First-principles data

Compound & Symmetry & Method & Result \\
\hline
CaI₃(SCN) & P2₁ & DFT-HSE06 & calculated band gap 1.76 eV \\
BiSbO₂I₂ & P4mm & r²SCAN+rVV10 & volume per atom 23.8 Å³ per atom \\